Calculated properties

Formula, Symmetry, Case, Theory, Remark, Result
Ti3V3Al2C4, P-3m1, -, DFT (r2SCAN), -, density of states within about 0.4 eV of the Fermi energy 0.380 states/eV per atom
ordered W0.5Mo0.5Al5, P312, -, RPBE+SOC, -, density of states within about 0.4 eV of the Fermi energy 0.200 states/eV per atom
LaCeAl2Sn2, P-6m2, -, DFT (r2SCAN), doubtful, density of states within about 0.4 eV of the Fermi energy 0.577 states/eV per atom; spin polarization near E_F 44.98 %
TaNbC2, P-6, -1.2% biaxial strain in the (0001) plane, DFT-PBEsol, -, density of states within about 0.4 eV of the Fermi energy 0.479 states/eV per atom; strain-induced change in total energy 3.809 meV/atom; average in-plane stress (tensile positive) -4.668 GPa
ZrTiV2Co4Si4, Pm, "(001) in-plane biaxial strain of +2%, no out-of-plane cell relaxation", DFT-PBEsol, -, density of states within about 0.4 eV of the Fermi energy 0.857 states/eV per atom
HfZr3Ti2N6, Amm2, (001) plane strained biaxially by -3%, DFT (r2SCAN), doubtful, density of states within about 0.4 eV of the Fermi energy 0.325 states/eV per atom
Co2Ni5Al7, P2/m, (010) plane strained biaxially by +1.2%, DFT (LDA), -, density of states within about 0.4 eV of the Fermi energy 0.487 states/eV per atom; strain-induced change in total energy 2.068 meV/atom; average in-plane stress (tensile positive) 2.856 GPa
ordered Si1.5Ge0.5C, Cm, (001) plane strained biaxially by -2.4%, DFT-PBE, doubtful, density of states within about 0.4 eV of the Fermi energy 0.143 states/eV per atom